diamond cubic Si (Fd-3m), In on Si's site next to interstitial Fe, net spin 4 μB at charge +1 and 3 μB at charge 0; DFT-r2SCAN (remark: one charge would lose its carrier to a band; from an extrapolated curve; such values missed their lab check); reorganization energy in charge state +1, from the optimized geometry of charge state 0: 0.06 eV; Huang-Rhys parameter for charge state +1, from the relaxed geometry of charge state 0: 3.0
otherwise bare AlSb(110), reaction H2(g) + CH3* → H* + CH4(g) (exchange with a surface group; the molecule's H atom bonds to the surface group's C atom, and the rest of the molecule stays on the surface) at a surface Al atom, H bonded to a neighbouring Sb, A = 1.61 nm² per cell; r²SCAN+rVV10 (remark: not checked against measurements); Ea from the adsorbed state: 1.25 eV; energy of the transition state above the separated reactants: 1.16 eV; barrier for the back reaction of the adsorbed products: 1.27 eV; Ea,overall incl. desorption (largest energy increase from any state to a later one): 1.25 eV